Calculated properties

Within TASK, oxygen-vacancy–nitrogen complex near the interface of an amorphous HfO₂ film on amorphous InGa₃Zn₂O₈ (a-InGa₃Zn₂O₈ side of interface 1, d = 1.4 Å) (remark: one site in one model; the passivant doesn't stay bonded at the defect; includes a wider rearrangement of the stack; its depth differs with its charge; the same calculation in HSE06 missed its lab check) is found to have a Fermi level above the amorphous InGa₃Zn₂O₈ VBM at which charge states +5 and +4 have equal formation energy of 1.40 eV.
substitutional Fe on an Ga site near the amorphous Al₂O₃/amorphous InGa₃Zn₂O₈ interface (0.4 Å deep in the a-InGa₃Zn₂O₈ layer measured from interface 1, bonded to 4 O) was studied in hybrid DFT (HSE06) (remark: one site in one model; one charge is only metastable; the glass itself may hold the carrier), where its Fermi level above the amorphous InGa₃Zn₂O₈ VBM at which charge states 0 and -1 have equal formation energy equals 3.26 eV, its separation between the amorphous InGa₃Zn₂O₈ conduction-band edge and the 0/-1 trap level, E_C − E_t equals -0.40 eV, its Fermi level above the amorphous Al₂O₃ VBM at which charge states 0 and -1 have equal formation energy equals 3.00 eV and its separation between the amorphous Al₂O₃ conduction-band edge and the 0/-1 trap level, E_C − E_t equals 2.44 eV.